DFT results

Compound, Functional, Remark, Work of separation [J/m²]
the Σ5 (110)/(7-10)[001] asymmetric tilt grain boundary in bcc Mo, RPBE, not checked against measurements, 3.65
the Σ19 (331)[1-10] symmetric tilt grain boundary in fcc Cu, r2SCAN, not checked against measurements, 2.73
Σ39 (752)[-111] symmetric tilt grain boundary in bcc W, RPBE, not checked against measurements, 4.20